First-principles data

Al(CH3)3 adsorbed on NiAl(110) exposing both Al and Ni atoms was studied in r2SCAN+rVV10//rev-vdW-DF2 (remark: the same calculation in rev-vdW-DF2 missed its lab check on binding energies), where its adsorption free energy in the harmonic approximation at 200 °C and 10 Pa equals 0.26 eV, its adsorption free energy in the harmonic approximation at 300 °C and 10 Pa equals 0.53 eV and its adsorption free energy in the harmonic approximation at 400 °C and 10 Pa equals 0.80 eV.
Within optB88-vdW//rev-vdW-DF2, Al(N(CH3)2)(CH3)2 adsorbed on Mo(111) (remark: the same calculation in rev-vdW-DF2 missed its lab check on binding energies) is found to have an adsorption free energy in the harmonic approximation at 200 °C and 10 Pa of -1.94 eV, an adsorption free energy in the harmonic approximation at 300 °C and 10 Pa of -1.63 eV and an adsorption free energy in the harmonic approximation at 400 °C and 10 Pa of -1.32 eV.
Within RPBE//rev-vdW-DF2, CH2NH adsorbed on Si/Ti-terminated C54-TiSi2(131) (axes a < b < c) (remark: the same calculation in rev-vdW-DF2 missed its lab check on binding energies) is found to have an adsorption free energy in the harmonic approximation at 200 °C and 10 Pa of -0.09 eV, an adsorption free energy in the harmonic approximation at 300 °C and 10 Pa of 0.18 eV and an adsorption free energy in the harmonic approximation at 400 °C and 10 Pa of 0.46 eV.
NO adsorbed on CoSi2(110) exposing both Co and Si atoms was studied in rev-vdW-DF2 (remark: this method missed its lab check on binding energies), where its adsorption free energy in the harmonic approximation at 200 °C and 10 Pa equals -0.98 eV, its adsorption free energy in the harmonic approximation at 300 °C and 10 Pa equals -0.74 eV and its adsorption free energy in the harmonic approximation at 400 °C and 10 Pa equals -0.51 eV.
Within RPBE//rev-vdW-DF2, RuO2 adsorbed on Al-terminated RuAl(100) (remark: the same calculation in rev-vdW-DF2 missed its lab check on binding energies) is found to have an adsorption free energy in the harmonic approximation at 200 °C and 10 Pa of -4.04 eV, an adsorption free energy in the harmonic approximation at 300 °C and 10 Pa of -3.76 eV and an adsorption free energy in the harmonic approximation at 400 °C and 10 Pa of -3.50 eV.
Within r2SCAN+rVV10//rev-vdW-DF2, I2 adsorbed on the Si-terminated (10-11) surface of hexagonal MoSi2 (remark: the same calculation in rev-vdW-DF2 missed its lab check on binding energies; some starts fell apart, so it may be short-lived) is found to have an adsorption free energy in the harmonic approximation at 200 °C and 10 Pa of 0.21 eV, an adsorption free energy in the harmonic approximation at 300 °C and 10 Pa of 0.44 eV and an adsorption free energy in the harmonic approximation at 400 °C and 10 Pa of 0.67 eV.
MoI3(ads) on Mo5Si3(110) with Si termination was studied in RPBE//rev-vdW-DF2 (remark: the same calculation in rev-vdW-DF2 missed its lab check on binding energies), where its adsorption free energy in the harmonic approximation at 200 °C and 10 Pa equals -2.36 eV, its adsorption free energy in the harmonic approximation at 300 °C and 10 Pa equals -2.04 eV and its adsorption free energy in the harmonic approximation at 400 °C and 10 Pa equals -1.74 eV.
SiI3CH3 on the Si-terminated PtSi(011) surface (axes b < a < c) was studied in rev-vdW-DF2 (remark: this method missed its lab check on binding energies), where its adsorption free energy in the harmonic approximation at 200 °C and 10 Pa equals 0.67 eV, its adsorption free energy in the harmonic approximation at 300 °C and 10 Pa equals 0.94 eV and its adsorption free energy in the harmonic approximation at 400 °C and 10 Pa equals 1.20 eV.